Computed values

HSE06-D3(BJ)//r²SCAN+rVV10 run on SiOCH model surface of methylated a-SiO2 (2.8 Si-CH3/nm², 1.4 OH/nm²), reaction C5HF6O2* + H2 → Hhfac + H* at a full inhibitor layer of hexafluoroacetylacetone (enol) (bound by Hhfac + OH* → C5HO2F6* + H2O; 0.7 per nm²), 1.45 nm² surface unit cell (remark: r2SCAN+rVV10 missed its lab check on layers' densities and losses; one patch of a glass that a learned potential made; the slab may have a lower form) finished: activation energy E_a referenced to the adsorbed state = 1.67 eV, E_TS relative to the separated reactants = 1.60 eV, E(adsorbed products) − E(separated reactants) = 0.27 eV, E(separated products) − E(separated reactants) = 0.81 eV, ΔE_des (gaseous product) = 0.54 eV
HSE06-D3(BJ)//r²SCAN+rVV10 run on Si(110) with a monolayer of H (one on each outermost Si atom), etch step (*Si)(*SiH)SiCl2 + HCl(g) → (*Si)SiCl3 + *SiH2 (HCl breaking the Si-Si chain bond; once the site has reacted with 1 HCl), 1.25 nm² supercell (remark: r2SCAN+rVV10 missed its lab check on barriers) finished: forward barrier from the adsorbed state = 1.75 eV, TS energy relative to isolated reactants = 1.53 eV, backward activation energy E_a,b = 1.09 eV